DFT results

| Formula | Symmetry | Case | Functional | Remark | Result |
|---|---|---|---|---|---|
| cristobalite-like germanium diselenide | I4̄2d, no. 122 | ruthenium replacing germanium (Ru_Ge), chemical potentials referenced to the elemental phases | HSE | a lower state may be missing; a hybrid suits this metal reservoir poorly; not checked against measurements | formation energy (charge -1, Fermi level at VBM) 2.73 eV |
| HfZrO4 | P21 | Br on O's site, an ordered alloy, on the 2a site with 2 Zr + 1 Hf + 1 O neighbours at a mean 2.21 Å, in the growth that favours it most, with chemical potentials relative to the elements of -1.94 eV for Br and -5.3 eV for O | r2SCAN with HSE06 band edges | not converged with the cell's size; not checked against measurements | formation energy (charge +1, Fermi level at VBM) -0.26 eV; E_form (E_F at midgap) 2.60 eV |